Computed values

Q: What does r2SCAN give for LuO6Y3 (C2, No. 5)?
A: The elastic constant (C44) is 76.7 GPa, the elastic constant (C55) is 57.0 GPa, the elastic constant (C66) is 76.6 GPa, the elastic constant (C15) is 0.2 GPa, the elastic constant (C25) is 0.0 GPa and the elastic constant (C35) is 0.2 GPa.